Simulation summary

- amorphous mixed oxide of indium, gallium and zinc in the atomic proportions 1:4:1, In atom (bonded to 6 O at 2.12 to 2.24 Å), quenched structure 8, no defects: r²SCAN with semicore states (remark: such values missed their lab check, which had only other elements; a learned potential made the glass) ¹¹⁵In quadrupolar coupling constant C_Q -67 MHz